Simulation summary

Crystal, Space group, System, Theory, Remark, Result
the reaction CH3F* → CH3* + F* on Mo(110), -, -, RPBE//rev-vdW-DF2, -, activation barrier relative to the adsorbed reactant 0.80 eV; saddle-point energy with respect to the gaseous reactant 0.88 eV
α-cristobalite SiO2(101) with 4.9 Si-CH3 per nm², -, "O atom (bonded to C and Si of the surface) of reacted atomic O (turned into CH3O (with CH3 from the slab, on Si)), coverage 0.61 per nm²", HSE06 ΔSCF on r2SCAN+rVV10 geometries, "its lab check passed, but had no case like this; other products may be lower", O 1s core-electron binding energy (CEBE) from the adsorbate-free substrate's vacuum level on a scale anchored to one measured line 537.26 eV; O 1s binding energy shift relative to the substrate peak 0.51 eV
cubic O₃Y₂, Ia-3, "V_{O}-V_{O} pair, charge -1, spin 1/2, about C2 symmetry, nucleus: Y with 5 O at 2.28 to 2.31 Å, 3.96 Å from the atom with the most spin, mean of 2 alike", DD-PBE0 on HSE06 geometries, -, atomic spin population (Voronoi partitioning) 0.101 electrons
polar orthorhombic O₂Zr, -, Ptᵢ, r²SCAN, the spin is unsure; a lower state may be missing, number of unpaired electrons per defect of charge +5 1; number of unpaired electrons per defect of charge +4 0.0; number of unpaired electrons per defect of charge +2 0.0; number of unpaired electrons per defect of charge 0 0.0; number of unpaired electrons per defect of charge -4 0.0
"amorphous multicomponent oxide with In, Ga and Zn cations in a mole ratio of 10:1:1", -, "O atom (bonded to 2 In and 1 Ga; 3.00 Å from the defect) at interstitial H (charge -1; as a hydroxyl; nearest metals Ga at 2.4 Å, In at 2.8 Å, In at 3.0 Å, In at 3.1 Å and In at 3.1 Å)", LAK on r2SCAN geometries, "such values missed their lab check; a learned potential made the glass; metals trap two of the electrons, and in HSE06 such forms are almost never as stable as charge +1; includes a lasting rearrangement of the glass", NQCC C_Q for ¹⁷O 3.44 MHz
amorphous In-Ga-Zn oxide (In:Ga:Zn = 2:2:1), -, "In atom (bonded to 5 O at 2.06 to 2.28 Å), defect-free, quenched sample 3", r²SCAN, "such values missed their lab check, which had only other elements; a learned potential made the glass", C_Q (e²qQ/h) of ¹¹⁵In -179 MHz; electric field gradient asymmetry parameter 0.49
"α-AlF₃, (11-20) surface", -, "reaction Al(CH3)3* → Al vacancy + Al(CH3)3(g) at a top Al atom (originally bonded to 5 F), A = 1.39 nm² per surface cell", rev-vdW-DF2//r2SCAN+rVV10, not checked against measurements; a state may be metastable; includes a rearrangement of the surface, energy required for desorption of the etch product 1.72 eV
an O vacancy with 2 N in place of 2 O beside it near the interface of amorphous SiO2 on amorphous InGaZnO4 (model 2), -, 6.6 Å into the amorphous InGaZnO4 from interface 1, r²SCAN, one site in one model; shallow levels aren't counted; the defect moves or rebonds away from this site; includes a wider rearrangement of the stack, stable charge state at the VBM of amorphous InGaZnO₄ 4 e; thermodynamically stable charge state for E_F at the a-InGaZnO₄ CBM 2 e
Al₂Lu, Fd-3m, no deviation from stoichiometry, r2SCAN + transition-state theory with r2SCAN vibrations, this method missed its lab check on diffusion in compounds; a lower path may exist, "local Arrhenius slope at 300 °C, as an activation energy, of the net-transport (not tracer) diffusivity of Al 2.55 eV; log₁₀ of the Al diffusivity for net mass transport (not the tracer diffusivity) in cm²/s at 100 °C -35.4; log₁₀ of the Al diffusivity for net mass transport (not the tracer diffusivity) in cm²/s at 300 °C -23.4; log₁₀ of the Al diffusivity for net mass transport (not the tracer diffusivity) in cm²/s at 400 °C -20.1; pre-exponential factor of the net-transport (not tracer) diffusion coefficient of Al 0.09 cm²/s; diffusion activation volume of Al, net mass transport rather than tracer 0.75 atomic volumes"
"chromium-doped ZrO₂ in the polar Pca2_1 phase, Cr on 12.5% of cation sites with compensating V_O on 3.12% of O sites", -, "zero stress, single Zr₂₈Cr₄O₆₂ SQS cell, homogeneous polarization switching with polar and spacer layers interchanged", r2SCAN+rVV10, this method missed its lab check; real films switch at far lower fields, "theoretical intrinsic coercivity from the steepest slope of the polarization-reversal path, forward 12.3 MV/cm; theoretical intrinsic coercivity from the steepest slope of the polarization-reversal path, backward 8.9 MV/cm"
CN adlayer on the Al/Sc-terminated Al₃Sc(111) surface, -, lateral cell area: 1.16 nm², r2SCAN+rVV10//rev-vdW-DF2, "not checked against measurements; the surface itself rearranges; may be far too high, as forms that rebuild the surface were set aside", "coverage-dependent average formation energy per adsorbate, θ = 6.9 nm⁻², relative to CH₄, NH₃ and H₂ in the gas phase 2.40 eV; coverage-dependent average formation energy per adsorbate, θ = 7.7 nm⁻², relative to CH₄, NH₃ and H₂ in the gas phase 2.47 eV; coverage-dependent average formation energy per adsorbate, θ = 8.6 nm⁻², relative to CH₄, NH₃ and H₂ in the gas phase 2.54 eV"
Pr-doped monoclinic HfO₂ (P21/c) with Pr on 6.25% of cation sites and charge-compensating vacancies on 1.56% of O sites, -, "cell and ions relaxed to zero stress, single Hf₃₀Pr₂O₆₃ SQS cell", HSE, not checked against measurements; 4f levels left out, computed band gap (counting any defect levels) 5.11 eV
one O2 molecule on free-standing pristine graphene, -, -, r2SCAN+rVV10, r2SCAN+rVV10 missed its lab check on the few such cases measured, energy of the physisorbed state relative to the separated adsorbate and surface -0.128 eV
Ru, P6₃/mmc, "randomly distributed substitutional Al on Ru sites, 3.1 defects per 100 lattice sites", GGA-PBEsol, -, crystal density 12.4 g/cm³; (V − V_perfect)/V_perfect at equal number of lattice sites (uncertainty ≥ 0.5 pp) 0.1 %
rutile SnO2, P42/mnm, "Ag on Sn's site, in its lowest form at each charge", HSE, the supercell may bias an open shell's anisotropy; not checked against measurements, "change in charged-state formation energy at E_F = VBM, q = -1, hydrostatic ΔV/V = -1.5% 71 meV; change in charged-state formation energy at E_F = VBM, q = -1, hydrostatic ΔV/V = +1.5% -73 meV; formation energy at -2% (001) biaxial strain relative to the unstrained crystal, charge state -1, Fermi level at the valence band maximum 108 meV; formation energy at +2% (001) biaxial strain relative to the unstrained crystal, charge state -1, Fermi level at the valence band maximum -99 meV; formation energy change ΔE_form at the VBM for defect charge -1 (uniaxial stress ∥ [100], -1% strain) 12 meV; formation energy change ΔE_form at the VBM for defect charge -1 (uniaxial stress ∥ [100], +1% strain) -10 meV"
β-phase Si₃N₄ (0001) surface functionalized with NH₂ at 6.0 groups/nm² and NH at 6.0 groups/nm², -, "etch step (*N)2(*NH)GeF + HF(g) + H2O(g) → (*N)2GeF2···*NH2 + H2O(g) (HF adding across the Ge-N back bond (to *NH), with H2O as the proton's relay; Ge in place of the reacting Si atom), 1.50 nm² slab model", HSE06-D3(BJ)//r2SCAN+rVV10, -, "computed band gap of the thin slab before the reaction step, including surface states 4.38 eV; HOMO level of the slab before the etch step (E_vac = 0) -5.09 eV; slab LUMO energy vs. vacuum before the reaction step -0.70 eV; computed electronic gap of the thin slab model at the TS geometry, counting surface states 4.83 eV; computed thin-slab band gap including surface states after the reaction step and removal of any gaseous product 4.40 eV; position of the slab's highest occupied electronic level after the step and loss of any gaseous product (vacuum level set to zero) -5.22 eV"